Calculated properties

## NaPbBr2Cl (space group #63)
r2SCAN+rVV10 results
energy offset between the first and second valence bands: 0.00 eV

## K3V2MoO8 (space group #164)
r2SCAN+U results
θCW: -92 K

## LiGdW2O8 (space group P2/c)
r2SCAN shifted to the HSE06 gap results
long-wavelength refractive index: 2.08
ε_inf: 4.34
n at 589 nm: 2.13
long-wavelength birefringence: 0.102
Δn at 589 nm: 0.111
νd: 31

## Cs2K4Cu2O5 (space group #12)
r2SCAN shifted to the HSE06 gap results
long-wavelength refractive index: 1.87
ε_inf: 3.51
n at 589 nm: 1.98
long-wavelength birefringence: 0.378
Δn at 589 nm: 0.550
νd: 8.9